Q: What does MS1 give for BaCa2MgSe4 (Cmcm)?
A: The calculated widest band gap in the vicinity of the Fermi level is 2.462 eV and the calculated energy gap between occupied and unoccupied states is 2.462 eV.

Q: What does DFT-r2SCAN give for the (010) surface of FeNiB2 (P21/m) (9.0 Å film) (remark: doubtful)?
A: The WF is 5.16 eV.